## otherwise H-terminated Si(110), reaction SiH2Cl2(g) → SiH2Cl* + Cl* (dissociative adsorption) at two top atoms that face each other across a trough (bare Si and bare Si), lateral cell area of 1.25 nm²
transition-state theory on rev-vdW-DF2//r2SCAN+rVV10 results
remark: r2SCAN+rVV10 missed its lab check on barriers; a lower path may exist
log rate (base 10, s⁻¹ per free site) with the gas at 1 Torr as the initial state, at 400 °C: 2.0
log rate (base 10, s⁻¹ per free site) with the gas at 1 Torr as the initial state, at 600 °C: 2.0
log rate (base 10, s⁻¹ per free site) with the gas at 1 Torr as the initial state, at 800 °C: 2.0
log rate (base 10, s⁻¹ per free site) with the gas at 1 Torr as the initial state, at 1000 °C: 2.0
log10[k(400 °C)/s⁻¹], starting from the adsorbed state: 10.5
log10[k(600 °C)/s⁻¹], starting from the adsorbed state: 10.7